{"compound": "HF2⁻-mediated Si–O bond scission in the SiO2 model cluster Si(OSiH3)F2-OSiH3 in water", "system": "with 6 extra explicit water molecules and 1 M etchant, via an associative route", "method": "LC-ωPBE-D3(BJ)/SMD//B3LYP-D4", "remark": "this method missed its lab check", "free energy of the Si–O bond-breaking transition state TS4 relative to the isolated reactants at 25 °C [kJ mol⁻¹]": 20.4, "relative free energy of the product complex (PC) at 25 °C, with the sum of the isolated reactants set to zero [kJ mol⁻¹]": 3.4}
{"compound": "the aqueous cleavage of the Si-O bond of SiF3-OSiH3 (a cluster model of SiO2) by water", "system": "2 further explicit waters, in pure water, associative path", "method": "DLPNO-CCSD(T)/CBS//B3LYP-D4 plus ωB97M-V/SMD solvation", "remark": "this method missed its lab check", "free energy of the Si–O bond-breaking transition state TS4 relative to the isolated reactants at 25 °C [kJ mol⁻¹]": 41.4, "relative free energy of the product complex (PC) at 25 °C, with the sum of the isolated reactants set to zero [kJ mol⁻¹]": 37.4}
{"compound": "Si–Si scission by aqueous NH4⁺/HF2⁻ in SiHF2-SiH3 (Si cluster model)", "system": "3 extra explicit H2O, [preassociated etchant] = 1 M, associative mechanism", "method": "ωB97M-V/C-PCM//B3LYP-D4", "remark": "this method missed its lab check; in ωB97M-V/SMD it lies below a neighboring minimum, so is no barrier from that side", "G(TS4) − G(separated reactants) at 25 °C (TS4 involving 2 H transfers) [kJ mol⁻¹]": 39.2}
{"compound": "HF-mediated Si-Si bond rupture of SiH2(NH2)-SiH3 in aqueous solution, a cluster model of SRN (silicon-rich nitride)", "system": "with 3 extra explicit water molecules and 1 M etchant, via an associative route", "method": "LC-ωPBE-D3(BJ)/SMD//B3LYP-D4", "remark": "this method missed its lab check; in ωB97M-V/SMD it lies below a neighboring minimum, so is no barrier from that side", "G(TS4) − G(separated reactants) at 25 °C (TS4 involving 2 H transfers) [kJ mol⁻¹]": 34.6}
{"compound": "breaking of the Si-O bond in a cluster model of SiO2, SiF3-OSiH3, on reaction with F⁻ in the aqueous phase", "system": "1 explicit waters beyond the reactants, c(etchant) = 1 mol/L, associative", "method": "r2SCAN-D4/SMD//B3LYP-D4", "remark": "this method missed its lab check; with so few waters the separated reactants lie too high, so the etchant seems too reactive", "free energy of the Si–O bond-breaking transition state TS4 relative to the isolated reactants at 25 °C [kJ mol⁻¹]": -35.9, "relative free energy of the product complex (PC) at 25 °C, with the sum of the isolated reactants set to zero [kJ mol⁻¹]": -68.7}
{"compound": "the aqueous cleavage of the Si-N bond of SiF3-NHCH3 (a cluster model of SiCN) by HF", "system": "3 further explicit waters, etchant at 1 mol/L, associative path", "method": "DLPNO-CCSD(T)/CBS//B3LYP-D4 plus ωB97M-V/SMD solvation", "remark": "this method missed its lab check", "TS4 free energy relative to the separate reactants at 25 °C (Si-N breaks, 3 H transfers) [kJ mol⁻¹]": 1.5, "relative free energy of the product complex (PC) at 25 °C, with the sum of the isolated reactants set to zero [kJ mol⁻¹]": -106.1}
{"compound": "reaction SiF3-OZr(OH)3 + HF (aqueous Si–O cleavage, Zr silicate cluster model)", "system": "with 3 extra explicit water molecules and 1 M etchant, via an associative route", "method": "ωB97M-V/SMD//B3LYP-D4", "remark": "this method missed its lab check; in ωB97M-V/SMD it lies below a neighboring minimum, so is no barrier from that side; includes the metal's uptake of water; the metal may hold too few waters; forms with a further bridge, which can be much lower, were left out", "Gibbs free energy change at 25 °C from the separated reactants to transition state 4 (H-transfer step) [kJ mol⁻¹]": -56.7}
{"compound": "attack of H2O2 on the oxidized titanium nitride surface model Ti(OH)3-NHTi(OH)3 in water that cleaves Ti–N and leaves O–O intact", "system": "plus 3 explicit H2O, etchant conc. 1 M, route beginning with attachment of the incoming group to the metal", "method": "ωB97M-V/SMD//B3LYP-D4", "remark": "this method missed its lab check; includes the metal's uptake of water; the metal may hold too few waters; forms with a further bridge, which can be much lower, were left out", "ΔG‡ of TS4 measured from the separated reactants at 25 °C (Ti–N scission and H transfer) [kJ mol⁻¹]": -33.3, "relative free energy of the product complex (PC) at 25 °C, with the sum of the isolated reactants set to zero [kJ mol⁻¹]": -118.2}